First-principles data

AM05 gives a (110)-oriented WTiGe$_2$Si$_2$ surface (F222, no. 22) (d$_{slab}$ = 8.2 Å) a WF of 4.19 eV. PBE gives a (100)-oriented NiCoTi$_2$Si$_2$ surface (Pmn2$_1$, no. 31) (d$_{slab}$ = 7.3 Å) a WF of 4.45 eV.